Calculated properties

compound & space group & theory & remark & result \\
\hline
orthorhombic SrAuP & Pnma, orthorhombic & DFT-HSE06 & - & theoretical least direct gap 0.84 eV \\
ThGeSe & I4/mmm & isotropic Eliashberg theory in PBEsol & - & superconducting temperature by isotropic Eliashberg theory 0.1 K \\
Heusler LuPd$_{2}$Sn & - & r²SCAN, for the best-conducting or the mean polarisation & - & energy of the lowest plasmon for the best-conducting or the mean polarisation 13.11 eV \\
tetragonal ErOI & P4/nmm, tetragonal & optB86b-vdW & 4f moments left out & net magnetic moment 0.00 μB/atom \\